Calculated properties

Task: estimate the r²SCAN result for a neutral interstitial H atom ($\mathrm{H_{i}}$) in A15 AuTi$_3$ (32-atom simulation cell).
Answer: largest host-atom relaxation distance 0.059 angstrom

Task: estimate the GGA-PBEsol result for a neutral vacancy on the N sublattice ($\mathrm{V_{N}}$) (site 3 of 4) in GeSi$_2$N$_4$ (Cc) (28-atom simulation cell).
Answer: net spin magnetisation per cell 1 μ_B and largest local spin magnetic moment μ$_{spin}$ 0.278 μ_B